GeMoO5 (P2/c) was studied in r2SCAN+U+rVV10, where its bulk elastic modulus equals 56 GPa.
In on Sn's site in SnIrI5 (P21) was studied in the study of a defect (r2SCAN+rVV10, along one configuration coordinate) (remark: relaxed again to a volume 8% smaller than its try's), where its room-temperature linewidth of the acceptor emission band equals 0.16 eV.
Within HSE06 hybrid DFT, ZnCu16NiGe6 (Pm) is found to have a heat of formation of 0.0 eV per atom.
Ta7S (P4/nmm) was studied in r2SCAN+rVV10, where its net magnetic moment μ equals 0.0 Bohr magnetons per atom.